Ru3ZnAl4 (Pmmm) | PET-MAD-S 1.6 (machine-learned potential) | volume: 13.5 Å³ per atom